According to HSE06, In on Mg's site in Mg3CdTe4 in P-43m (an ordered alloy) has a distance between In and its nearest neighbor Te in the -1 charge state of 3.00 angstrom and a magnitude of the In displacement from its lattice site for defect charge -1 of 1.91 angstrom.